Simulation summary

Calculations on CHC(C)CH adsorbed on the Mo(111) surface with rev-vdW-DF2 yield a nearest-neighbour C_ads–Mo_surf distance of 2.05 Å, a max. C-C bond length (adsorbate) of 1.48 Å and a C–H bond length in the adsorbate of 1.10 Å.